Calculated properties

(101)-oriented BaNi₂P₂ surface (I4/mmm), top layer P, then Ni
functional: r²SCAN
change in distance of the outermost P atoms from the slab midplane on relaxation: 0.00 Å

SrCu2Sb2 (P4/nmm), neutral Sr vacancy, Sr-rich
functional: r²SCAN
formation energy of the unrelaxed defect: 3.55 eV
net magnetic moment change Δμ: 0.0 μ_B

ZrCuSiAs-type LaZnAsO (P4/nmm), C on As's site
functional: HSE
remark: further charges may be stable
(0/-1) defect level above the top of the valence band: 0.36 eV
(0/-1) defect level below the bottom of the conduction band: 0.95 eV

(401)-oriented In₄SSe₅ surface (C2/m), top layer a half-occupied layer of Se₂S, then In
functional: r²SCAN+rVV10
γ_surf: 0.36 J m-2

PtSe₅V (Cmcm)
functional: r²SCAN+rVV10
energy of exfoliation: 21.8 meV/Å^2
E_exf: 75 meV atom⁻¹
monolayer density of states at the Fermi level: 0.19 per eV per atom
work function W of the 2D sheet: 5.35 eV
overall nucleus-to-nucleus thickness of the 2D sheet: 3.80 Å

wurtzite-stannite Cu₂Se₄SiZn, self-localized hole
functional: r²SCAN
remark: no self-trapped carrier was found
self-trapping energy: 0.00 eV

V3Sn (Pm-3n), (111) surface, ending in half a plane of Sn over 3 V
functional: r²SCAN
atom-projected moment m of the V atoms closest to the surface: 2.10 μ_B

As₄BeGe₂Zn (I-42m), Va(Be)
functional: r²SCAN with HSE06 band edges
remark: further charges may be stable
unpaired electron count at charge -1: 1

beta-N₄Si₃, Mg(Si)–B(Si) center
functional: r²SCAN
(0/-2) defect level above the top of the valence band: 0.47 eV
(-2/-3) defect level above the top of the valence band: 2.07 eV

GeMnSc (P-62m), dilute-limit Se incorporation
functional: r²SCAN
remark: it replaces Ge
solution enthalpy at the solid solubility limit: 1.19 eV
ΔV: -0.8 Å³ per solute atom

(010)-oriented brownmillerite Ca₂FeGaO₅ surface, top layer a half-occupied layer of O, then Fe, from the bulk band edges
functional: HSE
VBM depth below vacuum: 6.18 eV

(101)-oriented B₂CNi₂Tm surface (I4/mmm), top layer Ni, then B
functional: r²SCAN
WF: 4.82 eV

O₆Sc₂Te (P4₂/mnm), Mn(Sc)
functional: HSE
(+1/0) defect level above the top of the valence band: 1.24 eV
(+1/0) defect level below the bottom of the conduction band: 3.11 eV
(0/-1) defect level above the top of the valence band: 2.20 eV
(0/-1) defect level below the bottom of the conduction band: 2.15 eV
(-1/-4) defect level above the top of the valence band: 3.85 eV
(-1/-4) defect level below the bottom of the conduction band: 0.50 eV

Ag2HgSiS4 (Pmn21), self-trapped hole
functional: r²SCAN
remark: no self-trapped carrier was found
self-trapping energy: 0.00 eV

Nb₂Se₉ (P-1), Hᵢ
functional: r²SCAN+rVV10 with HSE06 band edges
ZPL (e⁻ capture at q = 0): 0.89 eV
lattice reorganization energy λ (e⁻ capture, initial q = 0): 0.21 eV
mean phonon energy E_ph for capture of an electron by the 0 charge state: 64 meV
classical energy barrier to non-radiative electron capture by the defect in charge state 0: 0.54 eV
luminescence band maximum for radiative capture of an electron by the defect with charge 0: 0.68 eV
emission bandwidth at 300 K for electron capture by a center of charge 0: 0.30 eV

(100)-oriented Hf₂N surface (Pnnm), top layer a half-occupied layer of N, then Hf
functional: r²SCAN
change in distance of the outermost N atoms from the slab midplane on relaxation: -0.31 Å